Computed values

## bare MgO(100), Sn atom (bonded to 4 N, and to O of the surface) of intact adsorbed Sn(NMe2)4, coverage 0.71 per nm²
r²SCAN+rVV10 results
Sn-N bond length (min): 2.10 Å
largest bond length d(Sn–N): 2.15 Å
Sn–O bond length to the surface: 2.25 Å
height above the topmost non-hydrogen atom of the adsorbate-free surface: 2.6 Å